Calculated properties

1. MnRh2 (C2/m): DFT (r2SCAN) (remark: not the ground state; without LO-TO splitting) top zone-centre optical mode 233 1/cm
2. PtTeO4 (I-4): DFT (r2SCAN) calculated VBM–CBM gap 0.56 eV
3. HfZrC2 (P4/mmm): PET-OMAD-S (machine-learned potential) average volume per atom 12.5 A^3/atom
4. ScNi2In (Fm-3m): DFT-PBEsol average volume per atom 14.8 A^3/atom
5. Zr2N2Te (P63/mmc), +1% biaxial strain in the (0001) plane: PET-MAD-S 1.6 (machine-learned potential) average volume per atom 17.0 A^3/atom
6. WSSe (R3m), (0001) plane strained biaxially by +0.5%: GFN1-xTB (tight binding) (remark: doubtful: it relaxed to a cell whose proportions differ from the given one's by over 8%) wavenumber of the lowest-lying optical phonon at the Brillouin zone centre (negative if imaginary) 213.2 1/cm
7. ordered Mg2Ta0.5Nb0.5N3 (Cm), pressurized to 7.5 GPa: SCAN+rVV10 average volume per atom 11.6 A^3/atom
8. BaCuZn2Ga (Imm2): MACE-MPA-0 (machine-learned potential) B0 40 GPa
9. LaRhSiN (P4/nmm): optB88-vdW average volume per atom 16.6 A^3/atom
10. SrAgIn2 (R3m): DFT-PBEsol average volume per atom 27.7 A^3/atom
11. ordered Ga0.25Al0.75P0.25As0.75 (Cm): hybrid DFT (HSE06) calculated VBM–CBM gap 2.09 eV
12. AlIrF6 (R-3): mBEEF ΔE_mix vs. R-3c IrF3 and R-3c AlF3 43.35 meV per atom